CaPo [No. 216] | DFT (r2SCAN) | net magnetic moment: 0.00 μB/atom
Os₂TaGd [No. 225] | DFT (r2SCAN) (remark: the magnetic order is undecided) | net magnetic moment: 1.75 μB/atom
Rh₂ZnO₄ [No. 227] | DFT (PBE) | net magnetic moment: 0.00 μB/atom
Pd₄Nb₅P₄ [No. 87] | DFT (r2SCAN) | net magnetic moment: 0.00 μB/atom